| compound | symmetry | system | method | strain perpendicular to the (001) plane [%] |
|---|---|---|---|---|
| AgCrZr2 | #123 | (001) biaxial strain, ε = +1% | r2SCAN meta-GGA | -1.625 |